formula, symmetry, case, functional, remark, result
L12 TiPd3, Pm-3m, +1.2% biaxial strain in the (111) plane, GGA-PBEsol, without LO-TO splitting, ω_max(Γ) 216 1/cm
orthorhombic In5Zn, "Cmmm, No. 65", -, r2SCAN meta-GGA, -, density ρ 7.279 g/cm3; mean nearest-neighbour distance 3.182 Å; a-axis lattice constant 4.506 Å; lattice parameter b 14.41 Å; length of lattice vector c 4.493 Å; mean bond length between the Zn site and its 12 nearest neighbours 3.209 Å
hexagonal NbS2, "P-6m2, No. 187", P = 3 GPa, GFN1-xTB (tight binding), doubtful: it relaxed to a cell whose proportions differ from the given one's by over 8%, DOS near EF (about ±0.2 eV) 0.900 states/eV per atom; mean Fermi speed 2.280 10⁵ m/s
rhombohedral Hg2PbSe4Zn, "R3m, No. 160", -, r2SCAN meta-GGA, -, formation energy -0.40 eV atom⁻¹
hexagonal AsC2Mn4Sn, "P-6m2, No. 187", -, DFT-LDA, not the ground state; without LO-TO splitting, ω_max(Γ) 631 1/cm
Zr2Pd2InP, I-42d, -, PET-MAD-S 1.6 (machine-learned potential), -, cell volume per atom 19.8 Å^3/atom
orthorhombic Al3Ti5, "Cmmm, No. 65", -, rSCAN, -, DOS near EF (about ±0.2 eV) 0.790 states/eV per atom
LiSc4Ir2, R-3m, -, MACE-MPA-0 (machine-learned potential), -, Voigt–Reuss–Hill shear modulus 32.09 GPa; E_Hill 86.75 GPa; elastic constant C11 140.0 GPa; elastic constant C12 78.96 GPa; elastic constant C13 77.89 GPa; elastic constant C33 128.6 GPa